Pd2SbTe3 [P-3], neutral Te-on-Pd antisite (next to 2 Sb and 4 Te), 36-atom cell, from the pure elements
functional: HSE06
remark: doubtful: it includes the strain energy of another functional's geometry
E_form: 1.76 eV

trigonal TiNb2Ba3O9 [P-3m1], neutral interstitial fluorine, relative to the pure elements, supercell of 30 atoms
functional: PBEsol
E_form: -0.75 eV

Ca2RhIn3 [P63/mmc], neutral In interstitial, 36-atom cell, from the pure elements
functional: HSE06
remark: doubtful: it includes the strain energy of another functional's geometry
E_form: 1.62 eV

Ca2RhN2 [I4/mmm], neutral H interstitial, 25-atom cell, from the pure elements
functional: PBEsol
E_form: -0.49 eV

double perovskite WMnCa2O6, neutral oxygen self-interstitial, relative to the pure elements, supercell of 40 atoms
functional: PBEsol
remark: not the ground state
E_form: -0.52 eV

cubic In3YN4 [Pm-3m], neutral missing yttrium atom, relative to the pure elements, supercell of 32 atoms
functional: PBEsol
E_form: 9.59 eV

tetragonal Pb7S5Se2 [I4/mmm], neutral missing sulfur atom (site 1 of 3), relative to the pure elements, supercell of 28 atoms
functional: PET-MAD-S 1.6 (machine-learned potential)
E_form: 2.61 eV

Zn2SeTe [Cm], neutral Te vacancy (site 1 of 3), 36-atom cell, from the pure elements
functional: SevenNet-l3i5 (machine-learned potential)
E_form: 2.85 eV

monoclinic W4NbS8Se2 [Cm], neutral missing sulfur atom (site 1 of 8), relative to the pure elements, supercell of 30 atoms
functional: r²SCAN+rVV10
E_form: 3.54 eV

Ta3Sn [P4/mmm], neutral Sn-on-Ta antisite (site 1 of 2), 32-atom cell, Sn-rich
functional: PET-OMat-S (machine-learned potential)
E_form: 1.15 eV

tetragonal BeNa2GeSe4 [I-4], neutral selenium-on-sodium antisite (site 2 of 2), relative to the pure elements, supercell of 32 atoms
functional: LDA
remark: doubtful: it includes the strain energy of another functional's geometry
E_form: 3.49 eV

tetragonal ordered W0.5Mo0.5Rh [I4/mmm], neutral missing rhodium atom, relative to the pure elements, supercell of 32 atoms
functional: r²SCAN
E_form: 3.62 eV

tetragonal IrCoLaGe2 [I-4m2], neutral germanium self-interstitial, relative to the pure elements, supercell of 25 atoms
functional: r²SCAN
E_form: 3.18 eV

rhombohedral HfAs [R3m], neutral missing arsenic atom (site 2 of 2), Hf-rich limit, 28-atom supercell
functional: TM
remark: doubtful: it includes the strain energy of another functional's geometry
E_form: 1.56 eV

cubic Cu4AgGd [F-43m], neutral interstitial hydrogen, relative to the pure elements, supercell of 24 atoms
functional: r²SCAN
E_form: 0.18 eV

cubic TiSiO4 [F-43m], neutral missing oxygen atom, relative to the pure elements, supercell of 24 atoms
functional: r²SCAN
remark: doubtful
E_form: 6.07 eV